Calculated properties

Within rev-vdW-DF2, the band of the Ge-Si stretch of SiH3 bonded to Ge (mixed with the motion of the slab's own bonds; one mode per cell) at the reacting site after the step Si2H6(g) → SiH3* + SiH3* (at neighbouring atoms of two dimers in one row (bare Si and bare Ge)) on otherwise H-passivated Si(001)-(2×1) surface (cell area 2.4 nm²) (remark: not checked against measurements; the product may have lower forms; less sure, as it couples to atoms that were held) is found to have a surface-normal component of the infrared intensity per cell of 0.0 km/mol. An As atom (bonded to 1 Al at 2.41 Å, 2 Ga at 2.51 to 2.53 Å and 1 As at 2.53 Å; 1.1 Å into the GaAs from the interface) in a stack of Al2O3 on As-terminated GaAs(001) was studied in PBEsol ΔSCF on HSE06 geometries (remark: atoms' shifts narrowly missed their lab check; one small model of the interface), where its arsenic 3d binding energy minus its average over the interior of the GaAs equals 0.38 eV, its initial-state As 3d CLS (vs. GaAs interior average) equals 0.32 eV and its core-hole screening contribution to the As 3d shift with respect to the average line in the interior of the GaAs equals 0.06 eV. Within LAK on r²SCAN geometries, an O atom (bonded to 2 In and 1 Ga; to 2 In and 2 Ga without the defect; 2.58 Å from the defect) at an O vacancy holding one H (charge -1; as H on metal; the missing O was bonded to 1 In, 1 Ga and 2 Zn; nearest metals Ga at 1.5 Å, In at 1.9 Å, Zn at 2.2 Å, In at 3.0 Å and In at 3.6 Å) in In-Ga-Zn oxide (amorphous, 2:1:2 metal atomic ratio) (remark: such values missed their lab check; a learned potential made the glass; metals trap two of the electrons, and in HSE06 such forms are almost never as stable as charge +1) is found to have a NQCC C_Q for ¹⁷O of 4.03 MHz. the reaction Co(CH3CH(CH3)NCHCNCH(CH3)CH3)(iPr-dad)* → Co(iPr-dad)* + CH3CH(CH3)NCHCNCH(CH3)CH3* on Co/Si-terminated CoSi(100) (iPr-dad: 1,4-diisopropyl-1,4-diazabutadiene) was studied in rev-vdW-DF2 (remark: this method puts whole depositions too far uphill), where its reaction energy E_rxn, non-interacting separate adsorbates equals -0.68 eV. Within optB88-vdW//r²SCAN+rVV10, the reaction [C4H7O2]* + MoCl5 → Cl* + [C4H7O2]MoCl4 at a full inhibitor layer of butanoic acid (bound by nPrCOOH + NH2* → C4H7O2* + NH3; 4.3 per nm²), less one molecule per cell, on amorphous Si3N4 surface with 4.3 NH2 nm⁻² and 4.3 NH nm⁻² (1.16 nm² supercell) (remark: not checked against measurements; an unconfirmed saddle; its edge-sharing tetrahedra may be unusually reactive; one patch of a glass that a learned potential made; the slab has a lower form) is found to have a transition-state energy referenced to the reactants at infinite separation of 1.00 eV and an ETS − EIS, with the adsorbed state as initial state (IS) of 2.10 eV. Within PBEsol ΔSCF on r²SCAN+rVV10 geometries, an Al atom (bonded to 3 C, and to N of the surface) of intact adsorbed AlMe3 on AlN(0001) slab with a mixed top termination of 75% Al–NH2 and 25% Al–NH3 (surface concentration Γ = 1.00 nm⁻²) (remark: its lab check passed, but had no case like this; the slab has an unscreened polarization field; the slab's own field lowers the top's lines by roughly 0.55 eV against the substrate's) is found to have an Al 2p3/2 chemical shift referenced to the substrate's own Al 2p3/2 line of -1.06 eV. LaMgRh [Pnma] (r2SCAN structure, axes b < a < c) was studied in PBEsol + Boltzmann transport with a constant relaxation time (remark: the same calculation in r2SCAN missed its lab check on Hall coefficients for a constant mean free path; so anisotropic that a polycrystal's value can lie far from the mean), where its low-field ordinary Hall constant at 295 K for a field applied along the a direction (positive if hole-like) equals -3.01 ×10⁻¹⁰ m³/C, its ordinary RH (B ∥ b, B → 0, 295 K) equals -2.35 ×10⁻¹⁰ m³/C, its low-field ordinary Hall coefficient RH at 295 K for B ∥ c equals 3.16 ×10⁻¹⁰ m³/C and its directional mean of the ordinary Hall coefficient for ωcτ ≪ 1 at 295 K (RH < 0 for electrons) equals -0.732 ×10⁻¹⁰ m³/C. Within transition-state theory on PBE0-D3(BJ), the gas-phase reaction SnMe(NMe2)3 + NH3 → Sn(NH2)(NMe2)3 + CH4 (remark: not checked against measurements; the barrier from the reactants' complex may be much higher) is found to have a log10 of the pseudo-first-order rate constant in s⁻¹ at 100 Pa of co-reactant and 200 °C of -14.9, a log10 of the pseudo-first-order rate constant in s⁻¹ at 100 Pa of co-reactant and 300 °C of -11.9 and a log10 of the pseudo-first-order rate constant in s⁻¹ at 100 Pa of co-reactant and 400 °C of -9.7. Within r²SCAN+rVV10, tetrakis(dimethylamido)hafnium adsorbed on a full inhibitor layer of acetic acid (bound by AcOH + OH* → C2H3O2* + H2O; 3.4 per nm²), less one molecule per cell, on amorphous SiO2 surface with an OH density of 4.1 nm⁻² (1.45 nm² supercell) (remark: one patch of a glass that a learned potential made; the slab has a lower form) is found to have a shortest distance from the molecule's Hf to an inhibitor's O of 2.36 Å, a precursor Hf height relative to the top of the undisturbed layer (highest heavy atom) of 0.2 Å and a Bader charge of the adsorbate of 0.07 e. the gas-phase electron-impact dissociative ionization e + HfCl4(C2H4) → HfCl4⁺ + C2H4 + 2e was studied in B2GP-PLYP-D3(BJ)//ωB97X-D3(BJ) (remark: not checked against measurements), where its thermochemical threshold at 0 K equals 11.65 eV. A suspended (0001)-oriented film, 0.79 nm in thickness, of Co [P63/mmc, #194] (4-atomic-layer film with current flowing along [1-100] at 300 K) was studied in RPBE on rescaled PBEsol geometries (remark: not checked against measurements; a lower magnetic state may have been missed), where its ballistic electrical conductance per unit width with a rigid -0.2 eV shift of the Fermi level equals 11.1 G₀/nm, its ballistic electrical conductance per unit width with a rigid -0.1 eV shift of the Fermi level equals 11.2 G₀/nm, its ballistic electrical conductance per unit width with a rigid +0.1 eV shift of the Fermi level equals 12.3 G₀/nm and its ballistic electrical conductance per unit width with a rigid +0.2 eV shift of the Fermi level equals 13.9 G₀/nm. A Ti atom occupying a Si lattice site in 4H-SiC (4H polytype, charge -1, spin 1/2, on the quasi-cubic site of Si, about C1 symmetry, nucleus: Si with 4 C at 1.84 to 1.91 Å, 3.02 Å from the atom with the most spin) was studied in HSE06 (remark: not fully relaxed; sensitive to the k-mesh), where its atomic spin population (Voronoi partitioning) equals 0.009 electrons, its atomic s spin population ρs (PAW sphere) equals 0.004 electrons, its spin-up minus spin-down p occupation in the atom's PAW sphere equals 0.002 electrons and its d-orbital spin population in the atom's PAW sphere equals 0.002 electrons. Within ωB97X-D3(BJ), the gas-phase reaction HfCl4 + Si(OH)(CH3)(OSiH3)2 → Hf(OSi(CH3)(OSiH3)2)Cl3 + HCl (second reactant: a molecular model of a silanol beside a methyl; surface modeled: a low-k organosilicate) is found to have a d(Hf-Cl) for the reacting bond of reactant 1 of 2.31 Å, a Mayer bond order of the reacting Hf-Cl bond in the first reactant of 1.17, an atomic charge of Hf in the first reactant from Hirshfeld population analysis of 0.66 e, a d(H–O) of the reacting bond in the second reactant of 0.96 Å and a BO_Mayer(H–O) of the reacting bond in reactant 2 of 0.93. Within PBEsol, N on O's site in a stack of amorphous Al2O3 between Pt(111) electrodes (1.1 angstrom from the electrode's outer atomic plane at interface no. 1, bonding partners 2 Al and 1 Pt, 9.9×10¹³ per square centimetre) (remark: one site in one model; the defect moves or rebonds away from this site; includes a wider rearrangement of the stack; not checked against measurements) is found to have an E_form (EF = electrode Fermi level, μ referenced to molecular N2 and O2) of 3.50 eV. Within r²SCAN ΔSCF, a Sn atom occupying an Al lattice site in alpha-Al2O3 [R-3c, #167] (charge -1, atom: Sn with 6 O at 2.16 to 2.40 Å, part of the defect) (remark: such values missed their lab check, which had only other elements) is found to have a ΔEB(Sn 3d) relative to Sn_Al (q = +1) of -3.03 eV, a Sn 3d initial-state CLS vs. Sn_Al (q = +1) of -2.73 eV and a core-hole screening contribution to the Sn 3d binding-energy shift with respect to substitutional Sn_Al with charge +1 of -0.30 eV. CH2CCH2 adsorbed on the nitrogen-terminated (10-11) face of epsilon-phase TaN was studied in rev-vdW-DF2 (remark: this method missed its lab check), where its chemisorption or physisorption energy (negative if bound) equals -3.44 eV and its E_form using CH4 gas and H2 gas as references equals 1.26 eV. Within r²SCAN with a full core hole, an O atom (neighbours Ga at 1.83 Å (which has 4 O), Ga at 1.93 Å (4 O), Ga at 2.02 Å (5 O); 2.38 Å from the defect) at an O vacancy (charge 0; the missing O was bonded to 4 Ga; nearest metals Ga at 1.4 Å, Ga at 2.0 Å, Ga at 2.1 Å, Ga at 2.2 Å and Ga at 3.4 Å) in Ga2O3 in the amorphous state (remark: such values missed their lab check; a learned potential made the glass) is found to have a shift in the O K-edge absorption threshold with respect to the same atom without the defect of -0.09 eV and an O K-edge absorption centroid shift relative to the same atom without the defect of -0.22 eV. Ru(CO)3⁻ formation through loss of neutral H2O in DEA to gaseous Ru(CO)3(OH2) was studied in r²SCAN-D4//ωB97X-D3(BJ) (remark: not checked against measurements), where its thermochemical threshold at 0 K equals -0.98 eV. Within HSE06, a Si dangling bond (backed by three O) near the interface of nitrided SiO2 on Si0.75Ge0.25(110) strained to Si (6.1 Å deep in a-SiO2, measured from interface 1) (remark: one site in one model; one charge is only metastable; this method missed its lab check) is found to have a 0/-1 trap level above the Si0.75Ge0.25 valence band edge of 1.84 eV. Within HISS + transition-state theory with a kT/h prefactor, normal O site near the interface of an amorphous HfO2 film on amorphous In2O3 (4.2 Å into the amorphous In2O3 from interface 2, total charge +1, reaction: O-H → H on another O, sought towards the channel's middle) (remark: one path at one site in one model; an end point may not be fully relaxed; may include a change elsewhere in the stack; the reactants have a lower arrangement; not checked against measurements) is found to have a log10(kf/s⁻¹) with zero-point energy correction at 125 °C of 9.2 and a log10(kf/s⁻¹) with zero-point energy correction at 400 °C of 10.9. gaseous ZnMe(dmp)⁺ (doublet, cation of: (3-dimethylaminopropyl)(methyl)zinc) was studied in ωB97X-D3(BJ), where its zero-point energy correction equals 5.539 eV. A suspended (0001)-oriented film, 2.41 nm in thickness, of WC [P-6m2, #187] (atomic layers: 17, termination: W on both faces) was studied in r2SCAN, where its DOS at EF equals 0.159 states/(eV atom). Within rev-vdW-DF2//r²SCAN+rVV10, the reaction Mg(THF)* + THF(g) → Mg(THF)2* at a top Mg atom (originally bonded to 5 Cl) on MgCl2(10-14) facet (1.56 nm² surface cell) (remark: not checked against measurements; a state may be metastable) is found to have a reaction energy of ligand uptake of -0.35 eV. the gas-phase dissociative ionization e⁻ + Mg(vinyl)Cl → MgCl + C2H3⁺ + 2 e⁻ was studied in r²SCAN-D4//ωB97X-D3(BJ) (remark: not checked against measurements), where its thermochemical threshold at 0 K equals 11.50 eV. Within RPBE-D3//r²SCAN+rVV10, HfCl4 adsorbed on chlorinated monoclinic HfO2(-111), with 2.3 terminal Cl and 6.9 bridging Cl per nm² (coverage 0.76 per nm², intact) (remark: not checked against measurements) is found to have an E_slab+ads − E_slab − E_ads,free of -0.42 eV. A Zn atom (bonded to 4 O at 1.91 to 2.06 Å) in In-Ga-Zn oxide (amorphous, 4:1:1 metal atomic ratio) (quenched sample no. 1, free of defects) was studied in LAK on r²SCAN geometries (remark: such values missed their lab check; a learned potential made the glass; the sign means little, as η is near 1), where its zinc-67 quadrupolar coupling C_Q equals -24.2 MHz. the gas-phase reaction Al(N(CH3)2)(CH3)2 → AlH(CH3)2 + CH3NCH2 was studied in optB88-vdW//PBE0-D3(BJ) (remark: the same calculation in ωB97M-V missed its lab check on main-group barriers; the saddle lies below the separated products), where its ΔH‡(298 K), single step equals 140.6 kJ/mol. AlMe3 adsorbed on Si0.5Ge0.5(100)-(2×1), with one H on each dimer atom (molecular adsorbate, areal density 0.82 nm⁻²) was studied in rev-vdW-DF2//r²SCAN+rVV10 (remark: not checked against measurements; one random arrangement of the alloy; counts from the monomer, though the vapour can be largely dimers; at best metastable, as a reacted form is lower in r2SCAN+rVV10), where its E_slab+ads − E_slab − E_ads,free equals -0.51 eV. Within HSE06, Cu substitutional at the Se site of freestanding single-layer 2H-MoSe2 (remark: such sites, shapes and spins missed their lab check) is found to have a N_↑ − N_↓ (q = -1) of 2 μ_B, a separation between the Cu atom and its closest neighbour, Mo, for q = -1 of 2.61 Å and a Bader charge on Cu (q = -1) of 0.04 e. Within RPBE//rev-vdW-DF2, the dissociation of adsorbed SiF(CH3)2 into adsorbed Si(CH3)2 and F on W(110) (remark: not checked against measurements) is found to have a reaction energy E_rxn, non-interacting separate adsorbates of 0.12 eV. A C atom (in C6H15InN; bonded to 2 H, N and C) of reacted (3-dimethylaminopropyl)dimethylindium (split into C6H15InN (on Cu) and CH3 (on Cu)) on bare Cu(111) (coverage 1.14 per nm²) was studied in PBEsol ΔSCF on r²SCAN+rVV10 geometries (remark: not checked against measurements; other products may be lower), where its core-level C 1s binding-energy shift (relative to C bonded to 2 H, N and C in gaseous InMe2(dmp), after adding the adsorbate-free surface's work function) equals -0.84 eV. Within HSE06 on r²SCAN geometries, the 21 Ga atoms in amorphous In-Ga-Zn oxide (In:Ga:Zn = 1:3:6) (defect-free, quenched sample 2) (remark: such values missed their lab check; a learned potential made the glass) is found to have a mean abs(C_Q) of Ga-71 over all sites of 18.9 MHz, an average absolute nuclear quadrupole coupling constant (C_Q) of ⁷¹Ga for the 16 sites with 4-fold oxygen coordination of 18.6 MHz and an average absolute nuclear quadrupole coupling constant (C_Q) of ⁷¹Ga for the 5 sites with 5-fold oxygen coordination of 19.8 MHz.